Calculated properties

## hafnium orthosilicate (HfSiO₄) (space group No. 141), H-La pair (Hᵢ–La_Hf), charge +2, spin 1, about C1 symmetry, nucleus: O with 1 Si at 1.66 Å and 2 Hf at 2.19 to 2.29 Å, 2.25 Å from the atom with the most spin
r²SCAN on HSE06 geometries results
remark: the defect's images may have set the spin's place; in a test radical the isotropic part was over 25% off the all-electron value
isotropic ¹⁷O HFCC: -32.4 MHz
anisotropic ¹⁷O hyperfine coupling constant b (A∥ = a + 2b): -27.6 MHz

## ruthenium metal (Ru) (space group No. 194), S bound to a monovacancy, S next to 9 Ru
PBEsol on rescaled r²SCAN geometries results
remark: not checked against measurements; the small cell strains the interstitial, raising its energy
ZPE-uncorrected E_bind(S_i–vacancy) with attraction taken as positive: 5.31 eV
zero-point-corrected vacancy binding energy E_bind of interstitial S (ZPE from r2SCAN, positive when binding is favorable): 5.36 eV

## bare amorphous InGaZnO4, one impact of a neutral 15 eV Ar atom, incident along the normal, aimed at a point 0.1 Å from the middle of the widest gap between the top atoms, on a line that passes 1.13 Å from O 1.8 Å below the top and 1.83 Å from Zn 2.4 Å below the top, slab at 0 K, at the moment of the greatest force on the projectile
r²SCAN molecular dynamics results
remark: one trajectory, not a mean; a learned potential made the glass
force acting on the projectile: 11.2 eV/Å
internuclear distance between the projectile and the closest O atom: 1.90 Å
projectile depth below the topmost host atom (negative if above): 0.60 Å

## SiH₂(OCH₃)₂ + AlH₃ → SiH₃OCH₃ + AlH₂(CH₃O) (gas-phase ligand exchange)
transition-state theory with Eckart tunneling on r²SCAN-D4//ωB97X-D3(BJ) results
remark: not checked against measurements; overstated, as the saddle lies below the reactants
log₁₀ of the second-order rate constant (cm³ molecule⁻¹ s⁻¹) in the infinite-pressure limit at 100 °C: -9.3
log₁₀ of the second-order rate constant (cm³ molecule⁻¹ s⁻¹) in the infinite-pressure limit at 200 °C: -9.3
log₁₀ of the second-order rate constant (cm³ molecule⁻¹ s⁻¹) in the infinite-pressure limit at 300 °C: -9.4
log₁₀ of the second-order rate constant (cm³ molecule⁻¹ s⁻¹) in the infinite-pressure limit at 400 °C: -9.7

## amorphous In-Ga-Zn-O (In:Ga:Zn = 3:1:1), O atom (bonded to 1 In and 2 Ga; 2.60 Å from the defect) at an O vacancy with one H 2.8 Å away (charge -1; as H on metal; the missing O was bonded to 3 In and 1 Ga; the metals nearest to the vacant site are Ga at 1.4 Å, In at 2.0 Å, In at 2.5 Å, In at 3.6 Å and Ga at 3.9 Å)
HSE06 on r²SCAN geometries results
remark: such values missed their lab check; a learned potential made the glass; metals trap two of the electrons, and in HSE06 such forms are almost never as stable as charge +1
C_Q(¹⁷O): 6.41 MHz

## pentatitanium trisilicide (Ti₅Si₃) (space group No. 193), vanadium substitutional on Si
r2SCAN results
V magnetic moment: 0.58 Bohr magnetons
relaxation volume: 3.0 Å3
closest V-Ti contact: 2.60 Å
closest V-Si contact: 2.80 Å

## amorphous In-Ga-Zn-O (In:Ga:Zn = 1:4:1), Zn atom (bonded to 4 O; 3.25 Å from the defect) at interstitial H (charge -1; as a hydroxyl; nearest metals Ga at 2.4 Å, Ga at 2.5 Å, Ga at 2.6 Å, Ga at 3.0 Å and In at 3.1 Å)
r2SCAN results
remark: not checked against measurements; a learned potential made the glass; metals trap two of the electrons, and in HSE06 such forms are almost never as stable as charge +1; without the cell's charged background, about 0.2 eV higher per unit of positive charge; with the core hole its sign may differ
initial-state Zn 1s core-level shift (CLS) from the mean Zn binding energy in the defect-free film: 0.18 eV
change in the atom's initial-state Zn 1s binding energy on introducing the defect: -0.14 eV

## tantalum metal (Ta) (space group No. 229), kink in the [001]-directed step bounding the (110) terrace, unreconstructed, from the vicinal (14 7 -1) surface with kinks 11.5 Å apart and terraces 7.0 Å wide, mean over the Ta atoms with 11 neighbours within 3.41 Å
PBEsol results
atomic shift from the bulk-truncated position perpendicular to the vicinal plane (positive toward the vacuum): 0.01 Å
mean bond strain with respect to the bulk crystal: -0.3 %
occupied d-band center relative to the Fermi level: -1.59 eV

## amorphous Ga-Zn oxide (Ga:Zn = 1:2), O atom (neighbours Ga at 1.81 Å (which has 4 O), Zn at 1.90 Å (4 O), Zn at 1.93 Å (4 O); 3.19 Å from the defect) at an O vacancy holding one H (charge 0; as H on metal; the missing O was bonded to 2 Ga and 1 Zn; nearest metals Ga at 1.7 Å, Ga at 2.0 Å, Zn at 2.1 Å, Zn at 2.5 Å and Zn at 3.4 Å)
r2SCAN results
remark: not checked against measurements; a learned potential made the glass; this form is never the stable one in HSE06
contact hyperfine parameter for O-17: -71.7 MHz
¹⁷O hyperfine coupling A_xx (smallest-magnitude principal value): -62.5 MHz
intermediate-magnitude principal value of the ¹⁷O hyperfine tensor: -62.7 MHz
largest-magnitude principal value of the ¹⁷O hyperfine tensor: -89.8 MHz

## ZrO₂ (Pca2₁) doped with Sn at 6.25% of the cation sublattice, (001) film at +2% biaxial strain, one quasi-random Zr30Sn2O64 cell, uniform polarization reversal through the tetragonal structure
HSE06 on r²SCAN+rVV10 geometries results
remark: the band's highest image may be no saddle; the tetragonal structure is no minimum here, so the path may pass by others
theoretical electronic band gap (at the transition state): 5.54 eV

## α-AlF3(01-12) at its fivefold site, ligand transfer F* + BCl3 → Cl* + BFCl2, which hands Cl to a top Al atom (originally bonded to 5 F; already with 2 Cl in place of as many F), 1.92 nm² cell
r²SCAN+rVV10 results
remark: not checked against measurements
adsorption energy of the unreacted molecule (negative = exothermic): -1.11 eV

## monoclinic hafnia, vacancy-Nb pair (V_O–Nb_Hf), charge -3, spin 1, on the O site with 3 Hf at a mean 2.08 Å, about C1 symmetry, nucleus: O with 2 Hf at 1.99 to 2.06 Å and 1 Nb at 2.10 Å, 2.1 Å from the atom with the most spin
HSE06 results
remark: the ground state is unsure
¹⁷O A-tensor eigenvalue of smallest magnitude: 0.70 MHz
intermediate-magnitude principal value of the ¹⁷O hyperfine tensor: 2.87 MHz
largest-magnitude principal value of the ¹⁷O hyperfine tensor: 6.25 MHz
A_iso^core(¹⁷O): 0.70 MHz

## gaseous Hf(SiH3)(OMe)3, name: trimethoxo(silyl)hafnium
G0W0@ωB97X-D3(BJ)//ωB97X-D3(BJ) results
remark: not checked against measurements
vertical ionization energy from occupied level 7 (counted from the HOMO, degenerate levels as one): 15.8 eV
vertical ionization energy from occupied level 8 (counted from the HOMO, degenerate levels as one): 16.7 eV
vertical ionization energy from occupied level 9 (counted from the HOMO, degenerate levels as one): 22.1 eV
vertical ionization energy from occupied level 10 (counted from the HOMO, degenerate levels as one): 30.3 eV

## 3C-silicon carbide (space group No. 216), Ni substitutional on Si, 3C polytype, charge +1, spin 1/2, about C3v symmetry, nucleus: Si with 4 C at 1.87 to 1.91 Å, 3.08 Å from the atom with the most spin, mean of 6 alike
HSE06 results
remark: the isotropic part lacks core polarization
²⁹Si Fermi contact term: -5.04 MHz
silicon-29 dipolar hyperfine coupling constant (A∥ − A_iso)/2: -0.30 MHz

## clean Si(001)-2×1, band of the rock of GeH3 bonded to Ge (2 modes per cell) at the reacting site after the step GeH4(g) → GeH3* + H* (at neighbouring atoms of two dimers in one row (bare Ge and bare Ge)), 2.4 nm² cell
r²SCAN+rVV10 results
remark: not checked against measurements; the product may have lower forms
absolute IR intensity A per cell (E-field perpendicular to the surface): 0.6 km/mol

## SiIOC(CH₃)(CHC(CH₃)(O))* → SiOC(CH₃)(CHC(CH₃)(O))* + I* on Ni/Si-terminated NiSi(010) (axes b < a < c)
harmonic transition-state theory on RPBE//rev-vdW-DF2 results
remark: the saddle has no imaginary mode on a rigid slab
log10 k_f(200 °C) in s⁻¹: 5.0
log10 k_f(300 °C) in s⁻¹: 6.4
log10 k_f(400 °C) in s⁻¹: 7.4
base-10 logarithm of the per-site reverse rate constant in s⁻¹ at 300 °C and unit coverages: 4.4

## pristine monoclinic ZrO₂(1̄11), recoil ejection of O from the surface, kick 50° from the outward normal at a random open azimuth to the O atom, which has 2 O-Zr bonds to the surface and is outermost, 1.33 nm² cell at 0 K
RPBE on r²SCAN geometries results
remark: not checked against measurements
unrelaxed removal energy of neutral O (all atoms fixed): 8.94 eV

## dissociation of adsorbed SiH₃CH₃ into adsorbed SiH₂CH₃ and H on the F-covered, Si-terminated Mo₃Si(110) surface (17.7 F nm⁻²), 1.35 nm² cell
harmonic transition-state theory on RPBE//rev-vdW-DF2 results
remark: the surface itself rearranges; the layer rearranges into a higher form than its reference, and a lower one may exist; an adsorbed state may be short-lived
base-10 logarithm of the per-site reverse rate constant in s⁻¹ at 300 °C and unit coverages: 2.2

## fluorinated bixbyite In2O3(111), with 3.4 F per nm², reaction In* + 3 F* + 2 CH3OH(g) → In vacancy + InF(OCH3)2(g) + 2 HF(g) at a top In atom (originally bonded to 3 O and 3 F), 1.78 nm² cell
rev-vdW-DF2//r²SCAN+rVV10 results
remark: r2SCAN+rVV10 missed its lab check on which materials etch
overall energy of reaction per atom etched: 6.07 eV

## Si2N2O (space group Cmc21), Sb on Si's site, net spin 0 μB at charge +1 and 1 μB at charge 0
HSE06 results
remark: such barriers missed their lab check, and real ones can be far lower
classical hole capture barrier at charge 0 from the configuration coordinate diagram: 0.48 eV
Marcus barrier for hole capture in charge state 0: 0.30 eV

## zinc(II) oxide (ZnO), Na-N pair (Na_Zn–N_O), charge -1, C3v symmetry, local vibrational mode: the highest of 2, 2-fold degenerate
r2SCAN results
remark: its lab check passed, but had no case like this
change in harmonic vibrational frequency on ¹⁵N labelling of the ¹⁴N atom of the defect: -17.1 cm-1

## aluminum nitride (AlN), Si-Mg pair (Si_Al–Mg_Al), charge +1, spin 1/2, about C1 symmetry, nucleus: Al with 4 N at 1.89 to 1.90 Å, 2.87 Å from the atom with the most spin
HSE06 results
remark: the sign means little, as η is near 1
²⁷Al quadrupolar coupling constant: 1.06 MHz
EFG asymmetry (V_xx − V_yy)/V_zz: 0.99

## ordered Hf₀.₅Zr₀.₅O₂ (space group No. 7), Al substitutional on Hf, net spin 2 μB at charge +1 and 1 μB at charge 0
HISS results
remark: the same atoms are lower as another defect; such values missed their lab check
vertical luminescence energy for conduction-band electron capture, initial defect charge +1: 4.09 eV

## hydrogenated silicon-rich silicon nitride (SRN, a-SiN:H, H atomic fraction 13%) represented by Si₅₂N₅₆H₁₆, reaction Si-H + HCl → Si-Cl + H2 of one molecule with one Si-H bond, at one 1.48 Å bond picked as typical, with the attacked Si bonded to 1 H, 2 N and 1 Si, and the leaving H to 1 Si
PBE0-D3(BJ) on r²SCAN+rVV10 geometries results
remark: the glass is a bond-switching model
theoretical supercell bandgap at the Γ point prior to insertion of the molecule: 4.09 eV
theoretical band gap E_g of the simulation cell (Γ point, pre-reactive complex): 4.14 eV
theoretical E_g(Γ) of the product cell: 4.10 eV

## reaction Al(CH3)3* → Al(CH3)2* + CH3* on Al-terminated θ-CuAl2(001) precovered with 1.1 iPr-amd per nm², 1.83 nm² cell, iPr-amd: N,N'-diisopropylacetamidinate
rev-vdW-DF2 results
remark: this method puts whole depositions too far uphill
surface reaction energy ΔE, each adsorbate in its own cell: -0.13 eV

## initially clean Ir(100) after adsorption of 10.2 N atoms per nm², reaction 1/2 N2(g) → N(surface), 1.18 nm² cell
RPBE//r²SCAN+rVV10 results
remark: r2SCAN+rVV10 missed its lab check; a rebuilt layer, which a real surface needn't reach
ΔE_r averaged over coverage from 0 to this value: 0.53 eV
interval-averaged reaction energy (coverage from 6.8/nm² to the current coverage): 1.22 eV

## N replacing O, plus added H, near the interface of an amorphous Al₂O₃ layer on amorphous InGaZnO₄, 0.2 Å into the amorphous InGaZnO4 from interface 1
TASK results
remark: one site in one model; shallow levels aren't counted; the passivant doesn't stay bonded at the defect; includes a wider rearrangement of the stack; a more oxidized form may be more stable; its depth differs with its charge
equilibrium trap charge state with E_F at E_v of a-InGaZnO₄: 6 e
most stable charge state when E_F lies at the CBM of a-InGaZnO₄: 0.00 e

## amorphous InGaO_x (In/Ga = 1/1), Ga atom (bonded to 5 O; 3.64 Å from the defect) at interstitial H (charge -1; as H on metal; nearest metals Ga at 1.5 Å, Ga at 2.6 Å, Ga at 2.9 Å, In at 2.9 Å and Ga at 3.0 Å)
r2SCAN results
remark: such values missed their lab check; a learned potential made the glass; usually not the lowest form at this charge; includes a lasting rearrangement of the glass
C_Q(⁷¹Ga): 20.8 MHz
electric-field-gradient (EFG) asymmetry η: 0.24

## amorphous InGaO_x (In/Ga = 1/5), O atom (bonded to 1 In and 2 Ga; 2.96 Å from the defect) at an O vacancy (charge 0; the missing O was bonded to 4 Ga; nearest metals Ga at 1.9 Å, Ga at 1.9 Å, Ga at 2.4 Å, Ga at 2.8 Å and Ga at 3.1 Å)
r2SCAN results
remark: such values missed their lab check; a learned potential made the glass; includes a lasting rearrangement of the glass
C_Q(¹⁷O): 6.74 MHz
electric-field-gradient (EFG) asymmetry η: 0.46

## Pt in place of one Ta atom 0.6 Å below the N-terminated ε-TaN(10-11) surface
RPBE on rescaled rev-vdW-DF2 geometries results
remark: the same calculation in rev-vdW-DF2 missed its lab check on pure metals
Pt_Ta defect formation energy with chemical potentials from solid Pt and solid Ta: 1.55 eV

## Mo((CH₃)₃CN)2Cl₂* → Mo((CH₃)₃CN)Cl₂* + (CH₃)₃CN* on Mo(110) with 14.3 Zn nm⁻² preadsorbed, 1.75 nm² cell
optB88-vdW//rev-vdW-DF2 results
remark: the same calculation in rev-vdW-DF2 missed its lab check on clean surfaces' barriers; an adsorbed state may be short-lived; the barrier may be far too high, as the top wasn't joined to the reactant; no saddle, as the path falls straight to the products
energy barrier of the proposed pathway from the adsorbed reactant: 1.11 eV

## tungsten(VI) oxide (WO₃) (space group No. 14), Ir substitutional on W
HSE06 results
remark: spin-orbit coupling matters here, and is left out; less sure for a partly filled d or f shell; the host's gap is unsure
acceptor level (1−/0) above E_v: 1.52 eV
acceptor level (1−/0) below E_c: 1.65 eV
transition level (3−/1−) above E_v: 2.23 eV
transition level (3−/1−) below E_c: 0.94 eV